crystal; space group; functional; remark; ΔE_mix vs. Cmc21 In2AlN3 and Cmc21 In2ScN3 [meV atom⁻¹]
AlScIn4N6; #8; HSEsol; doubtful: it includes the strain energy of another functional's geometry; 12.70